{"formula": "layered LiMoO2", "sg": "R-3m", "case": "neutral Li vacancy, 28-atom cell, from the pure elements", "xc": "PET-MAD-S 1.6 (machine-learned potential)", "remark": "doubtful: the cells may differ in a second way, such as a distortion that only some of them made, so their differences needn't come from the stated change", "E_form [eV]": 1.01}
{"formula": "MnCr3Hf2", "sg": "R-3m", "case": "neutral hafnium vacancy (VHf), 24-atom cell, chemical potentials of the pure elements", "xc": "HSE06", "remark": "doubtful: it includes the strain energy of another functional's geometry", "E_form [eV]": 5.50}
{"formula": "Al2Ga3InP6", "sg": "Pmm2", "case": "neutral gallium on the phosphorus site (GaP) (site 1 of 6), 24-atom cell, chemical potentials of the pure elements", "xc": "r2SCAN", "E_form [eV]": 2.88}
{"formula": "Al5Y4La", "sg": "P4/mmm", "case": "neutral yttrium vacancy (VY) (site 2 of 2), 40-atom cell, chemical potentials of the pure elements", "xc": "LDA", "remark": "doubtful: it includes the strain energy of another functional's geometry", "E_form [eV]": 2.48}
{"formula": "Zr2Sn2S7Se", "sg": "Pm", "case": "neutral S vacancy (site 5 of 5), 24-atom cell, from the pure elements", "xc": "r²SCAN+D3(BJ)", "E_form [eV]": 1.73}
{"formula": "Pd2Pt9Ti", "sg": "P4/mmm", "case": "neutral platinum vacancy (VPt) (site 1 of 4), 24-atom cell, chemical potentials of the pure elements", "xc": "HSE06", "remark": "doubtful: it includes the strain energy of another functional's geometry", "E_form [eV]": 1.69}
{"formula": "PdRh3", "sg": "I4/mmm", "case": "neutral rhodium vacancy (VRh) (site 2 of 2), 32-atom cell, Pd-rich growth conditions", "xc": "SevenNet-l3i5 (machine-learned potential)", "E_form [eV]": 0.77}
{"formula": "Ba2In2O5", "sg": "C2/c", "case": "neutral In vacancy, 36-atom cell, from the pure elements", "xc": "r²SCAN+D3(BJ)", "E_form [eV]": 7.31}
{"formula": "Ag3Ba5", "sg": "Fmmm", "case": "neutral silver vacancy (VAg) (site 1 of 3), 32-atom cell, Ba-rich growth conditions", "xc": "MACE-MPA-0 (machine-learned potential)", "E_form [eV]": 0.21}
{"formula": "Cu5Pt2Ge", "sg": "Pbam", "case": "neutral germanium vacancy (VGe), 32-atom cell, chemical potentials of the pure elements", "xc": "PET-MAD-S 1.6 (machine-learned potential)", "E_form [eV]": 1.16}
{"formula": "SrGe2", "sg": "R-3m", "case": "neutral Ge vacancy (site 1 of 2), 24-atom cell, Ge-rich", "xc": "PET-OMAD-S (machine-learned potential)", "E_form [eV]": 2.13}
{"formula": "ZrY5Sb6", "sg": "C2/m", "case": "neutral antimony vacancy (VSb) (site 2 of 2), 36-atom cell, chemical potentials of the pure elements", "xc": "AM05", "remark": "doubtful: it includes the strain energy of another functional's geometry", "E_form [eV]": 3.49}
{"formula": "Pd12Zr3Mg", "sg": "P4/mmm", "case": "neutral zirconium vacancy (VZr) (site 2 of 2), 32-atom cell, chemical potentials of the pure elements", "xc": "PET-OMat-S (machine-learned potential)", "E_form [eV]": 4.66}
{"formula": "RhLa4O7", "sg": "C2/m", "case": "neutral oxygen vacancy (VO) (site 3 of 4), 36-atom cell, chemical potentials of the pure elements", "xc": "SevenNet-l3i5 (machine-learned potential)", "E_form [eV]": 3.54}
{"formula": "W2NbTaSe8", "sg": "P3m1", "case": "neutral tungsten vacancy (VW) (site 1 of 2), 36-atom cell, chemical potentials of the pure elements", "xc": "HSE06", "remark": "doubtful: it includes the strain energy of another functional's geometry", "E_form [eV]": 5.67}
{"formula": "Mg4RbP2As", "sg": "P4/mmm", "case": "neutral rubidium vacancy (VRb), 32-atom cell, chemical potentials of the pure elements", "xc": "PET-OMat-S (machine-learned potential)", "E_form [eV]": 2.24}
{"formula": "anti-PbCl2-type caesium sulphide", "case": "neutral interstitial krypton (Kr_i), 48-atom cell, Cs-rich growth conditions", "xc": "PET-OMAD-S (machine-learned potential)", "E_form [eV]": 1.33}
{"formula": "RhPdBaGe2", "sg": "I-4m2", "case": "neutral rhodium vacancy (VRh), 25-atom cell, chemical potentials of the pure elements", "xc": "PBEsol", "E_form [eV]": 1.46}
{"formula": "AlPt3Y2Si4", "sg": "P-4m2", "case": "neutral platinum on the yttrium site (PtY), 30-atom cell, chemical potentials of the pure elements", "xc": "HSE06", "remark": "doubtful: it includes the strain energy of another functional's geometry", "E_form [eV]": 3.41}
{"formula": "Au14CuGe", "sg": "Amm2", "case": "neutral Ge-on-Au antisite (site 4 of 7), 32-atom cell, from the pure elements", "xc": "LDA", "remark": "doubtful: it includes the strain energy of another functional's geometry", "E_form [eV]": 0.12}
{"formula": "Zr3HfSe6Te2", "sg": "P3m1", "case": "neutral tellurium self-interstitial (Te_i), 36-atom cell, chemical potentials of the pure elements", "xc": "PET-OMat-S (machine-learned potential)", "remark": "doubtful: it includes the strain energy of another functional's geometry", "E_form [eV]": 2.21}
{"formula": "Al2Ga4PAs5", "sg": "R3", "case": "neutral gallium on the phosphorus site (GaP), 48-atom cell, chemical potentials of the pure elements", "xc": "LDA", "remark": "doubtful: it includes the strain energy of another functional's geometry", "E_form [eV]": 2.23}
{"formula": "Ti2FeCoSb2", "sg": "P-4m2", "case": "neutral Fe-on-Sb antisite, 24-atom cell, from the pure elements", "xc": "r²SCAN+rVV10", "remark": "doubtful", "E_form [eV]": 3.19}
{"formula": "PtNb", "sg": "P4/mmm", "case": "neutral platinum vacancy (VPt), 32-atom cell, Nb-rich growth conditions", "xc": "HSE06", "remark": "doubtful: it includes the strain energy of another functional's geometry", "E_form [eV]": 2.56}